DFT results

TiTa6 [R-3] / DFT-PBEsol / computed band gap: 0.00 eV
YAl2N3 [P21/m, No. 11] / r2SCAN+SOC / computed band gap: 1.98 eV
In6Te2SSe3, sheet / HSE06@PBE / computed band gap: 1.99 eV
Tl2Al2SSe3 [P3m1, No. 156] / HSE06@PBE / computed band gap: 1.24 eV